amorphous In-Hf-O (In:Hf = 5:1) by r2SCAN (remark: a learned potential made the glass; not checked against measurements) → population of 5-fold Hf sites as a share of all Hf 2 %, population of 6-fold Hf sites as a share of all Hf 63 %, population of 7-fold Hf sites as a share of all Hf 33 %, population of 8-fold Hf sites as a share of all Hf 2 %